First-principles data

2H-WS2 (P63/mmc) / r2SCAN+rVV10 / density: 7.566 g/cm³ / mean distance to the nearest neighbour: 2.409 Å / lattice constant a: 3.173 Å / lattice constant c: 12.48 Å / mean distance from the S site to its 3 nearest neighbours: 2.409 Å [measured: density 7.5 g/cm³ (hexagonal, 298 K), a = 3.155, c = 12.35 Å (hexagonal)]
triclinic Ag2TaAsO6 (P-1, No. 2) / r2SCAN / density: 6.523 g/cm³ / mean distance to the nearest neighbour: 1.843 Å / lattice constant a: 6.459 Å / lattice constant b: 6.681 Å / lattice constant c: 7.409 Å / mean distance from the Ta site to its 4 nearest neighbours: 1.942 Å